Simulation summary

vacuum-separated HfO$_{2}$ (101) slab containing 5 cation planes and constructed from the tetragonal structure (space group P42/nmc), both surfaces with 4 × (2 F in place of one O) per 45 Å² cell each, indexed to a 3.6 Å × 3.6 Å × 5.2 Å cell / r2SCAN+rVV10 (remark: not checked against measurements; it may have no barrier to the lower form; only metastable) / mean bond distance from surface O to its 4 nearest-neighbor cations 2.23 angstrom / mean Bader charge q$_{B}$ of μ_4-O at the surface -1.31 e